Calculated properties

La3 O3 S1 in R-3, No. 148, substitutional arsenic impurity at the sulfur site, 1 in 4; r²SCAN; total spin moment m$_s$ of the cell 1 μB; maximum site-projected spin moment 0.022 μB
Al1 As4 Ga5 P2 in P3m1, No. 156, neutral phosphorus vacancy defect (site 1 of 2), 36-atom cell; r²SCAN (remark: doubtful); total spin moment m$_s$ of the cell 0.250 μB; maximum site-projected spin moment 0.027 μB
Ba2 C1 I2 N2 in C2/m, No. 12, neutral carbon on the iodine site, 28-atom cell; r²SCAN; total spin moment m$_s$ of the cell 3 μB
molybdenite (MoS$_2$) in P6$_3$/mmc, No. 194, substitutional cobalt impurity at the molybdenum site, 1 in 8; PBEsol+SOC (remark: doubtful: the moment doesn't fit the electron count, so bands are partly filled on this k-mesh); total spin moment m$_s$ of the cell 2.052 μB; maximum site-projected spin moment 1.309 μB; maximum absolute site-resolved orbital moment m$_{orb}$ 0.070 μB
Ta$_2$VO$_6$ (tantalum vanadium oxide) in C2/m, No. 12, neutral tantalum vacancy defect, 36-atom cell; vdW-DF-C09; total spin moment m$_s$ of the cell 7 μB; maximum site-projected spin moment 1.919 μB
MgInBr$_3$ (magnesium indium bromide) in Pnma, No. 62, substitutional tellurium impurity at the bromine site (1-fold site), 4.17% Te; WC; total spin moment m$_s$ of the cell 1 μB; maximum site-projected spin moment 0.431 μB
β-MgMoO4 in C2/m, Si substituting for Mg (site 2 of 2), 1 in 4; r2SCAN+rVV10; total spin moment m$_s$ of the cell 0.000 μB; maximum site-projected spin moment 0.420 μB
3C-SiC in F-43m, W substituting for Si, 1 in 27; GGA-PBEsol (remark: doubtful: the moment doesn't fit the electron count, so bands are partly filled on this k-mesh); total spin moment m$_s$ of the cell 1.555 μB; maximum site-projected spin moment 0.536 μB